First-principles data

Crystal & Symmetry & Method & Result \\
\hline
rhombohedral CaAl2O(BO3)2 & R-3c & DFT (r2SCAN) & rms displacement of O along c at 298 K 0.119 Å; √⟨u_⊥c²⟩ of O at 298 K 0.097 Å \\
hexagonal cesium vanadium chloride Cs3V2Cl9 & P63/mmc & r2SCAN+U+rVV10 & rms displacement of Cs along c at 298 K 0.163 Å; √⟨u_⊥c²⟩ of Cs at 298 K 0.153 Å; rms displacement of V along c at 298 K 0.127 Å; √⟨u_⊥c²⟩ of V at 298 K 0.130 Å; rms displacement of Cl along c at 298 K 0.153 Å; √⟨u_⊥c²⟩ of Cl at 298 K 0.148 Å \\